DFT results

Q: What does GW (G0W0@HSE06) give for Al2Ag2S3Te (C2) ([001] axis strained by +1.6%, remaining dimensions unchanged)?
A: The calculated minimum vertical band gap is 3.036 eV.

Task: estimate the mBJ result for CuHg2AlTe4 (Pmn21) (-3% uniaxial strain along [100]).
Answer: calculated minimum vertical band gap 0.693 eV

Q: What does OFR2 give for Al3InPSb3 (R3m)?
A: The calculated minimum vertical band gap is 0.496 eV.

Q: What does rev-vdW-DF2 give for HfZr2S4Se2 (P-3m1)?
A: The calculated minimum vertical band gap is 1.180 eV.

Q: What does HSE give for Al5In2As4P3 (R3m)?
A: The calculated minimum vertical band gap is 1.807 eV.

Q: What does r²SCAN+SOC give for CuAg3Se2 (R32) (-1.5% biaxial strain parallel to (11-20), zero out-of-plane strain) (remark: doubtful: the gap is so narrow that the bands may be crossed or inverted)?
A: The calculated minimum vertical band gap is 0.428 eV.

Task: estimate the GGA-PBEsol result for zirconium germanate (P4/nbm) ((001) biaxial strain, ε = +2%).
Answer: calculated minimum vertical band gap 3.348 eV

In experiments on unstrained WSnO4 (β, P213), the optical gap is 2.91 eV (powder, microcubes).
Q: What does AK13 give for WSnO4 (Pnna) (+4.5% shear strain between [001] and [100])?
A: The calculated minimum vertical band gap is 1.870 eV.

Q: What does LC-ωPBE give for YNaK2Cl6 (R-3)?
A: The calculated minimum vertical band gap is 12.12 eV and the median optical transition energy is 17.03 eV.

Task: estimate the CAM-B3LYP result for Zn3Cd4MgSe8 (P3m1).
Answer: calculated minimum vertical band gap 4.277 eV

Task: estimate the HSE result for Sc2GaN3 (Cmcm).
Answer: calculated minimum vertical band gap 2.480 eV

Task: estimate the GW (G0W0@r²SCAN) result for Sn2Ge5Se3Te4 (Cm) ((100) biaxial strain, ε = +3%).
Answer: calculated minimum vertical band gap 0.268 eV

Q: What does GW (G0W0@PBE) give for Ag6AsPO8 (R3) (-4.5% biaxial strain in the (10-10) plane) (remark: doubtful: the cells may differ in a second way, such as a distortion that only some of them made, so their differences needn't come from the stated change)?
A: The calculated minimum vertical band gap is 1.233 eV.

Task: estimate the M08-SO result for RhCuRb2F6 (Fm-3m).
Answer: calculated minimum vertical band gap 6.561 eV

Task: estimate the AM05 result for Al4CaBaSe4Te4 (C222) (-0.75% axial strain in the [010] direction).
Answer: calculated minimum vertical band gap 2.661 eV

Q: What does HISS+SOC give for Sn2SSe (R3m)?
A: The calculated minimum vertical band gap is 1.043 eV.

Task: estimate the LDA result for AgF2H (R-3m) (+1% biaxial strain in the (0001) plane).
Answer: calculated minimum vertical band gap 1.221 eV

Task: estimate the r²SCAN result for AlGa4B3As8 (Pmm2).
Answer: calculated minimum vertical band gap 0.550 eV

Q: What does HSE12s give for Ti2Zr2S7Se (Cm) (P = 4 GPa)?
A: The calculated minimum vertical band gap is 0.249 eV.

Task: estimate the M08-SO result for AlZn3ScO6 (R3m).
Answer: calculated minimum vertical band gap 6.584 eV

Q: What does r²SCAN+rVV10 give for Mo2O2ICl7 (P1) (P = 2 GPa)?
A: The calculated minimum vertical band gap is 0.727 eV.

Task: estimate the MN12-SX result for NbTaI6Br2 (C2).
Answer: calculated minimum vertical band gap 1.085 eV

Q: What does HSE give for H8N2ClF (F-43m)?
A: The calculated minimum vertical band gap is 7.094 eV.

Task: estimate the r²SCAN0 result for Bi3Al2Ga (P3m1).
Answer: calculated minimum vertical band gap 0.547 eV